Calculated properties

When a neutral Ag vacancy in Ag2HgSnTe2S2 [C2] is calculated with r2SCAN+rVV10, the net magnetic moment of the vacancy supercell relative to the pristine supercell is 0.00 Bohr magnetons.
We ran r²SCAN on a V_O^{0} center in orthorhombic Ba1 O9 Ti4 [Pmmn] and found that its net magnetic moment of the vacancy supercell relative to the pristine supercell is 0.00 Bohr magnetons.
We ran r2SCAN+rVV10 on a V_Cd^{0} center in trigonal Cd1 Mg4 Se5 [P3m1] (remark: unsure) and found that its net magnetic moment of the vacancy supercell relative to the pristine supercell is 0.00 Bohr magnetons.
We ran r²SCAN on a V_S^{0} center in wurtzite-stannite Cu2CdGeS4 and found that its net magnetic moment of the vacancy supercell relative to the pristine supercell is 0.00 Bohr magnetons.
When a V_Zr^{0} center in orthorhombic Ge7 In1 Zr4 [Pmm2] is calculated with r²SCAN, the net magnetic moment of the vacancy supercell relative to the pristine supercell is 0.00 Bohr magnetons.
We ran r²SCAN on a V_O^{0} center in cubic Hg2 Ir2 O7 [Fd-3m] and found that its net magnetic moment of the vacancy supercell relative to the pristine supercell is -6.52 Bohr magnetons.
When a neutral Ag vacancy in BaYAgSe3 [Cmcm] is calculated with r2SCAN+rVV10, the net magnetic moment of the vacancy supercell relative to the pristine supercell is 0.00 Bohr magnetons.
When a V_Ag^{0} center in orthorhombic Ag1 S1 Sb1 [Pnma] is calculated with r2SCAN+rVV10, the net magnetic moment of the vacancy supercell relative to the pristine supercell is 0.00 Bohr magnetons.
We ran r²SCAN on a V_Pt^{0} center in orthorhombic Ca2 Pt3 Si5 [Ibam] and found that its net magnetic moment of the vacancy supercell relative to the pristine supercell is 0.00 Bohr magnetons.
We ran r²SCAN on a V_Cu^{0} center in monoclinic Cu1 La1 S3 [P21] and found that its net magnetic moment of the vacancy supercell relative to the pristine supercell is 0.00 Bohr magnetons.
We ran r²SCAN on a V_C^{0} center in rhombohedral C2 Lu1 Nb1 [R-3m] and found that its net magnetic moment of the vacancy supercell relative to the pristine supercell is 0.00 Bohr magnetons.
When a V_F^{0} center in trigonal F6 Hg1 Mg2 [P-31m] is calculated with r2SCAN+rVV10, the net magnetic moment of the vacancy supercell relative to the pristine supercell is 1 Bohr magnetons.
When a V_N^{0} center in orthorhombic N2 Sc2 Zr1 [Immm] is calculated with r²SCAN, the net magnetic moment of the vacancy supercell relative to the pristine supercell is 0.00 Bohr magnetons.
When a neutral In vacancy in In6S7 [P21/m] is calculated with r²SCAN, the net magnetic moment of the vacancy supercell relative to the pristine supercell is 0.35 Bohr magnetons.
We ran GGA-PBEsol on a V_Cu^{0} center in chalcopyrite CuGaTe2 [I-42d] and found that its net magnetic moment of the vacancy supercell relative to the pristine supercell is 0.00 Bohr magnetons.
When a V_Cd^{0} center in tetragonal Cd4 S2 Se1 Te1 [I-4] is calculated with r2SCAN+rVV10, the net magnetic moment of the vacancy supercell relative to the pristine supercell is 0.00 Bohr magnetons.
When a V_Pd^{0} center in cubic Pd2 Si1 [Fm-3m] is calculated with r²SCAN, the net magnetic moment of the vacancy supercell relative to the pristine supercell is 0.00 Bohr magnetons.
When a V_La^{0} center in orthorhombic La2 Se5 Zr1 [Pnma] is calculated with r²SCAN, the net magnetic moment of the vacancy supercell relative to the pristine supercell is 0.00 Bohr magnetons.
We ran r²SCAN on a V_O^{0} center in mayenite electride (Ca6Al7O16) and found that its net magnetic moment of the vacancy supercell relative to the pristine supercell is 0.00 Bohr magnetons.
When a V_O^{0} center in monoclinic Ca3 Hf4 O12 Sr1 [Pm] is calculated with r²SCAN, the net magnetic moment of the vacancy supercell relative to the pristine supercell is 0.00 Bohr magnetons.
We ran r2SCAN+rVV10 on a V_Ag^{0} center in tetragonal Ag2 Bi1 Cu1 Se4 [I-42m] and found that its net magnetic moment of the vacancy supercell relative to the pristine supercell is 0.00 Bohr magnetons.
When a V_Ni^{0} center in tetragonal Ga1 Ni1 Sn1 [I4/mmm] is calculated with r²SCAN, the net magnetic moment of the vacancy supercell relative to the pristine supercell is 0.00 Bohr magnetons.
We ran r2SCAN+rVV10 on a V_Te^{0} center in stannite-type Cu2ZnSiTe4 and found that its net magnetic moment of the vacancy supercell relative to the pristine supercell is 0.00 Bohr magnetons.
We ran r²SCAN on a V_Sc^{0} center in tetragonal Ru1 Sc1 Zn2 [I4/mmm] and found that its net magnetic moment of the vacancy supercell relative to the pristine supercell is 0.00 Bohr magnetons.